Computed values

| Crystal | System | Method | Remark | Effective coordination number of antimony | Average first-shell bond length of Sb [angstrom] | Effective coordination number of hafnium | Average first-shell bond length of Hf [angstrom] | Effective coordination number of zirconium | Average first-shell bond length of Zr [angstrom] |
|---|---|---|---|---|---|---|---|---|---|
| Sb-doped tetragonal (P42/nmc) Hf0.5Zr0.5O2 with Sb on 12.5% of cation sites and compensating vacancies on 3.12% of O sites | cell and ions relaxed to zero stress, single Hf14Zr14Sb4O62 SQS cell | r2SCAN+rVV10 | the tetragonal cell is distorted, and is tetragonal only on average | 4.1 | 2.099 | 6.5 | 2.129 | 6.5 | 2.144 |
| polar orthorhombic (Pca21) Hf0.5Zr0.5O2 with Sb on 6.25% of the cation sites and compensating vacancies on 1.56% of the O sites | stress-free, one quasi-random Hf15Zr15Sb2O63 cell | r2SCAN+rVV10 | - | 5.0 | 2.168 | 6.7 | 2.129 | 6.6 | 2.144 |